cubic PtSbS [P213], under 6 GPa
functional: r2SCAN
remark: doubtful
real refractive index (589 nm): 3.176
optical extinction coefficient at a wavelength of 589 nm: 1.331
real refractive index (193 nm): 1.949